DFT results

- Ba2GaO3Cl in P4/nmm: r²SCAN density 5.72 g/cm^3, energy above the convex hull of competing phases 51 meV/atom, cohesive energy per atom 5.05 eV/atom
- Be3 Co2 Gd1 in P6/mmm: r²SCAN density 6.81 g/cm^3, energy above the convex hull of competing phases 88 meV/atom, cohesive energy per atom 4.23 eV/atom, density of states at the Fermi level 0.66 per eV per atom
- Cr3 Mn1 O8 Zn2 in C2: r²SCAN density 5.38 g/cm^3, cohesive energy per atom 5.01 eV/atom
- Au1 Ga2 Te4 in I4/m: r²SCAN density 6.57 g/cm^3, energy above the convex hull of competing phases 66 meV/atom, cohesive energy per atom 2.85 eV/atom, density of states at the Fermi level 0.47 per eV per atom
- CsTaO₃ (caesium tantalate) in C2/m: PBE density 6.56 g/cm^3, cohesive energy per atom 6.24 eV/atom
- Cs1 F4 Mn1 in P4/mbm: r²SCAN+U density 4.29 g/cm^3, energy above the convex hull of competing phases 6 meV/atom
- Cs2 Sn1 Zn1 in Cmcm: r²SCAN density 4.23 g/cm^3, energy above the convex hull of competing phases -33 meV/atom, cohesive energy per atom 1.78 eV/atom
- RbNbF6 in R-3m: PBE density 3.26 g/cm^3, energy above the convex hull of competing phases -180 meV/atom, cohesive energy per atom 5.02 eV/atom
- Rb₃CoF₆ (rubidium hexafluorocobaltate(III)) in P2₁/c: r²SCAN+U density 3.90 g/cm^3, energy above the convex hull of competing phases -14 meV/atom
- Bi1 Na1 Zn1 in P4/nmm: r²SCAN density 6.38 g/cm^3, cohesive energy per atom 1.89 eV/atom, density of states at the Fermi level 0.115 per eV per atom
- BiZnO2Br in P4mm: r²SCAN+rVV10 density 6.84 g/cm^3, energy above the convex hull of competing phases 53 meV/atom
- Sc2Mo3Zn in P63/mmc: PBE density 6.86 g/cm^3, energy above the convex hull of competing phases 66 meV/atom, cohesive energy per atom 4.77 eV/atom, density of states at the Fermi level 1.21 per eV per atom